First-principles data

We ran DFT-PBE on tungsten diphosphide [C2/m] (under uniaxial strain of +2.4% in the [001] direction, other dimensions fixed) and found that its density of electronic states g(E) within roughly 0.2 eV on either side of the Fermi level is 0.281 states/eV per atom, its total energy per atom referenced to zero strain is 9.407 meV per atom and its uniaxial stress (tension positive) is 8.357 GPa. When AlB3P4 [Imm2] is calculated with GFN1-xTB (tight binding), the density of electronic states g(E) within roughly 0.2 eV on either side of the Fermi level is 0.143 states/eV per atom.